LDA predicts that the (311) surface of cubic nickel (Ni) (space group Fm-3m) (5.2 Å thick layer) has a mean distance to the closest neighbouring atom of 2.348 angstrom, an extent of the slab's atomic coordinates along the surface normal of 3.919 angstrom and a shortest interatomic distance of 2.336 angstrom. r²SCAN gives tetragonal LiCuS (space group P4_2/mmc) a cell volume per atom of 14.3 Å^3/atom. LDA gives an isolated sheet of monoclinic SnBiSbTe4 (space group P2_1/m) (1-layer slab) a valence band maximum below the vacuum level of 5.12 eV. LDA gives a Cr-on-Mn substitution (Cr(Mn)) in tetragonal Sc2MnSe4 (space group I4_1/amd) (substitution level 1/4) a cell spin magnetic moment of 19 μB and a maximum local spin moment of 4.303 μB. PBE predicts that tetragonal RuCuAl4 (space group I422) has a heat of formation of -0.31 eV atom⁻¹. PBE predicts that tetragonal GeTiO3 (space group P4mm) has a cell length a of 3.755 angstrom, a unit cell dimension c of 4.706 angstrom, a calculated density of 4.218 g/cm³, a mean distance to the closest neighbouring atom of 1.918 angstrom and a mean nearest-neighbour (NN) distance of germanium for a coordination number of 4 of 2.210 angstrom. PBEsol0 gives a Ga-on-Li substitution (Ga(Li)) in rock-salt lithium hydride (substitution level 1/27) (remark: doubtful) a calculated width of the largest electronic gap close to EF of 2.118 eV. vdW-DF-cx gives a neutral missing S atom (v(S)) in trigonal HfSSe (space group P3m1) (27-atom supercell at +1% equibiaxial strain parallel to (0001), pure elements as reservoirs) (remark: doubtful: it includes the strain energy of another functional's geometry) a formation energy E_f of 4.21 eV. EAM (force field) gives L12 Ni3Fe(111) (4.0 Å thick layer) an E_surf of 1.67 J m⁻². MACE-MPA-0 (machine-learned potential) gives cubic Co3Tc (space group Pm-3m) a shear modulus (VRH average) of 112.2 GPa, a Young's modulus (Voigt–Reuss–Hill average) of 285.1 GPa, a frequency of the highest optical mode at Γ in the computed cell of 173.0 cm⁻¹, a mixing energy relative to Tc and Co in the Fm-3m structure of 87.47 meV per atom, a Poisson's ratio from the Hill-averaged bulk and shear moduli of 0.271 and a longitudinal sound velocity vl (polycrystalline) of 6.015 km/s. PBE gives a thin film exposing the (001) face of ordered Sn0.5Ge0.5O2 (film thickness ca. 8 Å, Miller indices {101} in the underlying tetragonal lattice, S substitution at the outermost O positions) an electron affinity χ of 5.70 eV. PBEsol gives a Pb-on-Al substitution (Pb(Al)) in rhombohedral LaYAl2O6 (space group R32) (substitution level 1/8) a calculated width of the largest electronic gap close to EF of 2.038 eV and a calculated energy separation between the highest filled and lowest empty states of 0.193 eV. PBE predicts that the (10-10) surface of Hf2InC MAX phase (space group P63/mmc) (11.5 Å film) has a mean distance to the closest neighbouring atom of 2.453 angstrom, an extent of the slab's atomic coordinates along the surface normal of 10.49 angstrom and a shortest interatomic distance of 2.179 angstrom. PET-MAD-S 1.6 (machine-learned potential) gives rhombohedral ordered Mg0.5Hg0.25Zn0.25Te(11-20) (space group R3m) (4.6 Å thick layer) an E_surf of 0.26 J m⁻². PBEsol gives a thin film exposing the (11-20) face of TlPb (slab thickness ca. 10 Å, Miller indices {110} in the underlying cubic lattice, Cd substitution at the outermost Pb positions) an electron work function of 3.90 eV. PBEsol predicts that Ge substituting for Ga (site 1 of 2) in InGa2Al3N6 (space group P3m1) (1 in 6) (remark: doubtful) has a cell spin magnetic moment of 0.117 μB and a maximum local spin moment of 0.007 μB. r²SCAN gives Ta substituting for Nb in Tl3NbSe4 (space group I-43m) (1 in 4) (remark: doubtful: it includes the strain energy of another functional's geometry) a substitutional energy of -0.01 eV. PBE predicts that orthorhombic TiVO4 (space group Cmmm) has a D(E) averaged from about 0.4 eV below to about 0.4 eV above EF of 0.426 states/eV per atom, a spin polarisation in the vicinity of the Fermi level of 90.34 % and a maximum local spin moment of 0.930 μB. LDA gives trigonal Cd2HgSeTe2(11-20) (space group P3m1) (9.0 Å thick layer) a valence band maximum below the vacuum level of 5.48 eV. HSE06 gives orthorhombic Sc2AlN3 (space group Immm) a calculated E_gap of 1.61 eV. r²SCAN predicts that a Cd-on-Ga substitution (Cd(Ga)) in tetragonal ordered In0.5Ga0.5N (space group I-42d) (substitution level 1/8) has a substitutional energy of 3.65 eV. PBE+D3(BJ) gives trigonal ordered Hf0.5Zr0.125Ti0.375S2 (space group P-3m1) a cell volume per atom of 20.4 Å^3/atom. PBEsol predicts that monoclinic Pt3Ge(010) (space group C2/m) (11.7 Å thick layer) has a mean distance to the closest neighbouring atom of 2.478 angstrom, an extent of the slab's atomic coordinates along the surface normal of 11.09 angstrom and a shortest interatomic distance of 2.395 angstrom. rev-vdW-DF2 predicts that a sheet of PdSeO3 (space group P21/m) (2 layers) (remark: doubtful) has a CBM effective mass of 2.41 m_e. PBE predicts that a sheet of TaWSe4 (space group Cm) (2 layers) has an electron work function of 5.34 eV. PBE gives a neutral missing Se atom (v(Se)) in a sheet of hafnium diselenide (HfSe2) (+1% in-plane biaxial strain, 36-atom supercell) a calculated width of the largest electronic gap close to EF of 0.943 eV and a calculated energy separation between the highest filled and lowest empty states of 0.000 eV. PBE predicts that a neutral missing Nb atom (v(Nb)) in β-diniobium nitride (supercell of 27 atoms) has a D(E) averaged from about 0.4 eV below to about 0.4 eV above EF of 0.419 states/eV per atom. PBE predicts that the (11-20) surface of ScAlN2 (space group P3m1) (6.7 Å film) has an electron affinity χ of 1.80 eV. PBE+D3 gives rhombohedral ordered AlP0.75As0.25(11-20) (space group R3m) (9.8 Å thick layer) a calculated E_gap of 0.95 eV. TPSS gives monoclinic PdSeS (space group P2_1/c) a D(E) averaged from about 0.4 eV below to about 0.4 eV above EF of 0.235 states/eV per atom. PBE+D3(BJ) gives InSbSeTe2 (space group R3m) a heat of formation of -0.23 eV atom⁻¹. PBEsol gives hcp cadmium metal(0001) (10.6 Å thick layer) an electron work function of 3.96 eV. Measurements on Cd (hexagonal close-packed, P63/mmc) find a work function of 4.07 eV (photoelectric).